DFT results

WCr2Si6(001) surface in C222, 6.4 Å thin film by GGA-PBEsol (remark: doubtful) => surface energy per unit area 2.13 J m-2
Al4P2AsSb in Cm, (010) surface, 8.1 Å film by GGA-PBE => surface energy per unit area 0.64 J m-2
Cd5S3SeTe(11-20) surface in R3m, 4.2 Å thin film by GGA-PBEsol => surface energy per unit area 0.28 J m-2
Ga2PAs(11-20) surface in P3m1, 5.9 Å thin film by GGA-PBE (remark: doubtful: it includes the strain energy of another functional's geometry) => surface energy per unit area 0.58 J m-2
BaSeS in Cc, (010) surface, 9.6 Å film by PBE+D3 (remark: doubtful: it includes the strain energy of another functional's geometry) => surface energy per unit area 0.64 J m-2
CoNiB2(010) surface in Amm2, 4.4 Å thin film by PET-OMat-S (machine-learned potential) => surface energy per unit area 2.78 J m-2
NaLaCd4P4(100) surface in P2/m, 7.0 Å thin film by GGA-PBEsol => surface energy per unit area 0.53 J m-2
Ta3CN2(010) surface in Amm2, 9.2 Å thin film by GGA-PBE => surface energy per unit area 3.06 J m-2
Pt2In3Al(010) surface in Cmmm, 18.8 Å thin film by LDA (remark: doubtful: it includes the strain energy of another functional's geometry) => surface energy per unit area 1.46 J m-2
θ-Al2O3(001) surface, 5.4 Å thin film by GGA-PBEsol (remark: doubtful: it includes the strain energy of another functional's geometry) => surface energy per unit area 1.52 J m-2 [experimental value: Al2O3 (phase not stated): mean surface energy 0.905 J/m² (polycrystal)]
Cd5MgS5Se(10-10) surface in P31m, 12.4 Å thin film by r²SCAN => surface energy per unit area 0.43 J m-2
cubic Ag2O(111) surface, 8.1 Å thin film by LDA (remark: doubtful: it includes the strain energy of another functional's geometry) => surface energy per unit area 0.74 J m-2
NaPd3(100) surface in I4/mmm, 7.9 Å thin film by PET-OMat-S (machine-learned potential) => surface energy per unit area 0.84 J m-2
Se(110) surface in Pbam, 7.2 Å thin film by r2SCAN+D4 (remark: doubtful: it includes the strain energy of another functional's geometry) => surface energy per unit area 0.11 J m-2 [experimental value: Se (P3121): mean surface energy 0.291 J/m² (sessile drop)]
LaNO4(110) surface in I41/amd, 7.5 Å thin film by GGA-PBE => surface energy per unit area 0.47 J m-2
Zr3Te2S(10-10) surface in R32, 7.4 Å thin film by SevenNet-l3i5 (machine-learned potential) => surface energy per unit area 0.69 J m-2
Cd2HgS2Se(11-20) surface in P3m1, 6.4 Å thin film by PET-OMat-S (machine-learned potential) => surface energy per unit area 0.28 J m-2
CuSeS in Pca21, (100) surface, 6.0 Å film by WC (remark: doubtful: it includes the strain energy of another functional's geometry) => surface energy per unit area 0.40 J m-2
ZrNbBSi(11-20) surface in R3m, 3.4 Å thin film by PET-OMat-S (machine-learned potential) => surface energy per unit area 2.06 J m-2
NaC(110) surface in I41/acd, 7.1 Å thin film by GGA-PBE (remark: doubtful: it includes the strain energy of another functional's geometry) => surface energy per unit area 0.44 J m-2
KO3Br(11-20) surface in R3m, 18.1 Å thin film by GGA-PBEsol (remark: doubtful: it includes the strain energy of another functional's geometry) => surface energy per unit area 0.15 J m-2
alpha-quartz SiO2 in P3221, (0001) surface, 9.2 Å film by GGA-PBEsol (remark: doubtful: it includes the strain energy of another functional's geometry) => surface energy per unit area 2.29 J m-2 [experimental value: SiO2 (quartz, P3121): mean surface energy 0.78 J/m² (powder)]
rock-salt RbCl in Fm-3m, (001) surface, 13.1 Å film by PET-OMat-S+D3(BJ) (machine-learned potential) => surface energy per unit area 0.19 J m-2
A7 Sb(0001) surface, 3.7 Å thin film by CHGNet 0.3.0 (machine-learned potential) => surface energy per unit area 0.17 J m-2